DFT results

crystal; space group; method; maximum phase-matched d_eff at 1064 nm [pm/V]
hafnium tin oxide Hf3SnO8; P2, #3; Miller's rule for second-harmonic generation (r2SCAN's χ⁽²⁾, scaled to HSE06's gap); 0.23